Calculated properties

Task: estimate the MACE-MPA-0 (machine-learned potential) result for a neutral Ba-on-Pd antisite in BaPdP (space group P-6m2) (24-atom cell, from the pure elements).
Answer: formation energy 2.51 eV

Task: estimate the r²SCAN result for the (100) surface plane of SrScSn (space group P4/nmm) (slab thickness = 4.8 Å).
Answer: E_vac − E_F 2.75 eV

Q: What does r2SCAN+D4 give for a neutral V_N center (site 2 of 3) in Ga2AlN3 (space group P-4m2) (48-site supercell) (remark: doubtful: the moment doesn't fit the electron count, so bands are partly filled on this k-mesh)?
A: The net spin magnetisation per cell is 0.545 Bohr magnetons and the highest spin magnetic moment among all atomic sites is 0.049 Bohr magnetons.

Q: What does r²SCAN give for the (110) surface plane of ZrNb4Mn5 (space group P4/mmm) (slab thickness = 4.3 Å) (remark: doubtful)?
A: The density of states N(E) averaged over approximately E_F ± 0.2 eV is 0.874 states/eV per atom.